First-principles data

vdW-DF-C09 gives In₄AlGaN₆ [Pm] (remark: doubtful: the gap is so narrow that the bands may be inverted) a hole mass (harmonic mean over directions) of 0.126 m_e.
r²SCAN+rVV10 gives Ba4SnSiO8 [Pm] (remark: doubtful) a hole mass (harmonic mean over directions) of 4.644 m_e.
r²SCAN+rVV10 predicts that MgIn₂SnS₄ [I4̄2m] (remark: doubtful: the gap is so narrow that the bands may be inverted) has a hole mass (harmonic mean over directions) of 0.478 m_e.
DFT-LDA predicts that LiBa₂CuAs₂ [P6̄m2] (remark: doubtful: the gap is so narrow that the bands may be inverted) has a hole mass (harmonic mean over directions) of 0.078 m_e.
r2SCAN meta-GGA gives Ag₂ScGaSSe₃ [P1] (remark: doubtful) a hole mass (harmonic mean over directions) of 1.079 m_e.
HISS gives MnHfCl₆ [R3̄] (remark: doubtful) a hole mass (harmonic mean over directions) of 1.353 m_e.
r2SCAN meta-GGA predicts that KRbSnCl₆ [P3m1] (remark: doubtful) has a hole mass (harmonic mean over directions) of 1.707 m_e.
PBEsol+SOC gives Li₃TaSe₄ [P4̄3m] (remark: doubtful) a hole mass (harmonic mean over directions) of 1.694 m_e.
OFR2 gives Cs5H4F [R-3m] a hole mass (harmonic mean over directions) of 1.137 m_e.
r2SCAN meta-GGA predicts that Cs₃SO₄F [P4̄3m] (remark: doubtful) has a hole mass (harmonic mean over directions) of 2.922 m_e.
DFT-LDA gives Mg₆SSe₅ [C2/m] (remark: doubtful) a hole mass (harmonic mean over directions) of 0.367 m_e.
DFT (PBEsol) gives Cs₂CaMgSb₂ [P4̄m2] a hole mass (harmonic mean over directions) of 0.816 m_e, a shear modulus (Hill average) of 10.82 GPa, a Young's modulus (Hill average) of 27.36 GPa, an elastic constant C11 of 40.70 GPa and an elastic constant C12 of 9.16 GPa.
DFT (PBEsol) predicts that Ba₂SrPbTe₄ [P2/m] has a hole mass (harmonic mean over directions) of 0.536 m_e, a shear modulus (Hill average) of 19.31 GPa, a Young's modulus (Hill average) of 49.07 GPa, a Poisson's ratio (Hill average) of 0.271 and a longitudinal speed of sound in a polycrystal of 3.237 km/s.
DFT (PBEsol) gives Cs2Rb2AuI2Br [Cmmm] (remark: doubtful) a hole mass (harmonic mean over directions) of 2.450 m_e.
WC predicts that Ba₂AuN [R3m] has a hole mass (harmonic mean over directions) of 1.081 m_e.
DFT (PBEsol) gives NaAgIn₂S₄ [I4̄] a hole mass (harmonic mean over directions) of 0.486 m_e, a shear modulus (Hill average) of 12.16 GPa, a Young's modulus (Hill average) of 33.65 GPa, an elastic constant C11 of 60.75 GPa and an elastic constant C12 of 43.78 GPa.
r²SCAN+rVV10 gives Pd2SiGeS6 [Cm] a hole mass (harmonic mean over directions) of 1.004 m_e, a highest zone-centre vibration of the computed cell of 551.2 cm⁻¹ and an energy of mixing from PdGeS3 and PdSiS3 in the C2/m structure of 0.929 meV/atom.
r2SCAN meta-GGA predicts that SrCdC2N4 [Cmcm] has a hole mass (harmonic mean over directions) of 1.767 m_e and a highest zone-centre vibration of the computed cell of 2225 cm⁻¹.
AM05 gives ordered In₀.₄Ga₀.₄Al₀.₂P [R3m] a hole mass (harmonic mean over directions) of 0.222 m_e.
DFT-LDA gives Mg4Ga2AsPN8 [Pm] (remark: doubtful) a hole mass (harmonic mean over directions) of 1.563 m_e.
WC gives LaGa₆AlN₈ [P4̄2m] a hole mass (harmonic mean over directions) of 1.290 m_e.
r2SCAN meta-GGA gives Zn3InAlSe6 [R3] a hole mass (harmonic mean over directions) of 0.518 m_e.
r²SCAN+rVV10 gives PbZnBr₂I₂ [C2/m] a hole mass (harmonic mean over directions) of 0.671 m_e.
DFT (PBEsol) gives BeZn₃Se₂STe [Cm] a hole mass (harmonic mean over directions) of 0.318 m_e, a shear modulus (Hill average) of 32.42 GPa, a Young's modulus (Hill average) of 83.61 GPa, a Poisson's ratio (Hill average) of 0.290 and a longitudinal speed of sound in a polycrystal of 4.645 km/s.